Computed values

Compound, Space group, Functional, Result
CaRhSi (calcium rhodium silicide), P4/nmm, PBEsol+DMFT, largest paramagnetic-state d-shell local moment at long times 0.000 μ_B; largest instantaneous d-shell moment m_inst 1.133 μ_B; effective mass enhancement 1.025
Cu₈GaGe₂ (copper gallium germanide), Immm, r²SCAN, N(E) within ~0.4 eV of EF 0.265 states/eV per atom